1. Si1−xGex (x = 0.75)/Ge1−xSnx (x = 0.0625) interface on a (001) Si0.25Ge0.75 substrate: HSE06 + SOC electron barrier from the first layer into the second -0.023 eV, hole barrier from the first layer into the second -0.381 eV, calculated first layer's gap 0.925 eV, calculated second layer's gap 0.521 eV
2. cubic BaZrO3 (100) on tetragonal InPS4 (100): r²SCAN+rVV10 work of separation 0.24 J/m², shortest distance across 2.97 Å, interface dipole -0.77 eV
3. cubic Ge (100)/tetragonal BaSrTi2O6 (110) [perovskite (100)] heterojunction: r²SCAN+rVV10 with HSE06 band edges valence offset (film less substrate) 3.22 eV, conduction offset (film less substrate) 0.59 eV
4. Zr in place of Ti at the interface of C54-TiSi2(311) on Si(111), 1.3×10¹⁴ per cm²: r2SCAN meta-GGA (remark: the contact is strongly strained; an idealized interface; this method failed its lab check) energy relative to the main interface site (as an interstitial, in the interior of Si) 3.92 eV, energy relative to the main interface site (in place of Ti, in the first atomic layer of C54-TiSi2) 0.00 eV, energy relative to the main interface site (in place of Ti, in the second atomic layer of C54-TiSi2) 0.12 eV, energy relative to the main interface site (in place of Ti, in the interior of C54-TiSi2) 0.22 eV
5. cubic CoAl (110) on hexagonal Nb2GaC (0001): r²SCAN+rVV10 work of separation 4.77 J/m², shortest distance across 2.38 Å, contact potential 0.24 eV
6. I4/mmm Bi2O2Se(103) on Imma MgB7(010): r²SCAN+rVV10 with HSE06 band edges valence offset (film less substrate) -0.21 eV
7. tetragonal Ca4As2O (001) on hexagonal MgTe (10-10): r²SCAN+rVV10 work of separation 0.64 J/m², shortest distance across 2.60 Å, interface dipole -1.39 eV
8. Au(111) on AlF3(10−10) (rhombohedral trifluoride structure): r²SCAN+rVV10 with HSE06 band edges electron barrier 3.03 eV
9. TaIr3/ZnO (0001): r2SCAN meta-GGA interface energy 0.87 J/m²
10. largely disordered AlSc on amorphous HfO2 with 2 O/nm² between them: r2SCAN meta-GGA (remark: a learned potential made the glass; this method failed its lab check) effective work function 3.535 eV
11. Zr2Cu on InP(001): r2SCAN meta-GGA interface energy -1.43 J/m²
12. P substituting for Si at the type-A NiSi2(111)/Si(111) interface, 1.95×10¹⁴ cm⁻²: r2SCAN meta-GGA (remark: a lone dopant may differ; an idealized interface; this method failed its lab check) energy relative to the main interface site (in place of Si, in the interior of NiSi2) 0.78 eV
13. hexagonal CdS (11-20) on NaCl-type HoN (100): r²SCAN+rVV10 work of separation 0.75 J/m², shortest distance across 2.45 Å, interface dipole 1.71 eV
14. CoTc/HfO2: r2SCAN meta-GGA (remark: a learned potential made the glass; this method failed a lab check: effective work function on HfO₂) effective work function 4.210 eV
15. single-layer BiOI contacted by NbSe2: r²SCAN+rVV10 with HSE06 band edges (remark: this method failed a lab check: a barrier's change between two contacts, against spectra) hole barrier 1.178 eV
16. crystalline Ni3Nb/Al2O3, interfacial oxygen 2 nm⁻²: r2SCAN meta-GGA (remark: a learned potential made the glass; this method failed its lab check) effective work function 4.495 eV
17. orthorhombic Sn2S3 (001) on β-BaCu4S3 (011): r²SCAN+rVV10 work of separation 0.55 J/m², shortest distance across 2.25 Å, interface dipole 0.10 eV
18. Pna21 ZnCl2(010) on I-43m Ca4Al6O13(100): r²SCAN+rVV10 work of separation 1.17 J/m², shortest distance across 1.89 Å, interface dipole 2.23 eV
19. bcc Na (100) on tetragonal AcOCl (001): r²SCAN+rVV10 (remark: this method failed a lab check: work of separation) work of separation 0.25 J/m²
20. Be2Ta2O7/4H-SiC stack: r²SCAN with hybrid band edges (remark: a learned potential made the glass; this method failed a lab check: barrier for electrons) electron barrier 0.335 eV
21. orthorhombic BaCu2Se2 (101)/cubic SrF2 (111) heterojunction: r²SCAN+rVV10 with HSE06 band edges valence offset (film less substrate) 5.98 eV, conduction offset (film less substrate) -1.40 eV
22. hexagonal WC (10-10)/tetragonal GeO2 (100): r²SCAN+rVV10 with HSE06 band edges (remark: this method failed a lab check: a barrier's change between two metals on one substrate) electron barrier 1.46 eV, hole barrier 2.29 eV
23. hexagonal K3Sb (0001) on cubic BAs (111)B: r²SCAN+rVV10 work of separation 1.11 J/m², shortest distance across 3.21 Å
24. Si(001)/SiO2 interface with roughness and interstitial H, 1.69×10¹⁴ cm⁻²: r2SCAN meta-GGA (remark: another sort of site lies lower; energies inside the oxide are probably several eV too high; an idealized interface; this method failed its lab check) energy relative to the main interface site (as an interstitial, in the interior of Si) 0.71 eV, energy relative to the main interface site (as an interstitial, in the interface) 0.00 eV, energy relative to the main interface site (in place of O, in the interface) -0.13 eV, energy relative to the main interface site (as an interstitial, in the interior of SiO2) 1.30 eV, energy relative to the main interface site (in place of O, in the interior of SiO2) 1.13 eV
25. Sc0.9Sn0.1O1.55/single-layer WS2 stack: dielectric-dependent PBE0 (remark: a learned potential made the glass; this method failed its lab check) calculated insulator gap 5.416 eV
26. Fm-3m AcH2(110) on Pbcn MgTe2O5(001): r²SCAN+rVV10 (remark: this method failed a lab check: work of separation) work of separation 4.07 J/m²
27. MgO (110)/Rh (111) interface: r²SCAN+rVV10 spacing 2.18 Å
28. In(101) on NaTaO3(001) (orthorhombic perovskite structure): r²SCAN+rVV10 spacing 2.31 Å
29. crystalline TaN on amorphous ZrO2 with 7 O/nm² between them: r2SCAN meta-GGA (remark: a learned potential made the glass) work function of the parted electrode 6.487 eV
30. hexagonal Zr (0001) on orthorhombic LaGaO3 (110): r²SCAN+rVV10 (remark: this method failed a lab check: work of separation) work of separation 2.99 J/m²
31. hexagonal Nb3Te4 (10-10)/orthorhombic InPO4 (011): r²SCAN+rVV10 with HSE06 band edges (remark: this method failed a lab check: a barrier's change between two metals on one substrate) electron barrier 1.37 eV, hole barrier 3.16 eV
32. rhombohedral GeTe (11-20)/monoclinic As2Se3 (010) heterojunction: r²SCAN+rVV10 with HSE06 band edges valence offset (film less substrate) 1.13 eV, conduction offset (film less substrate) -0.13 eV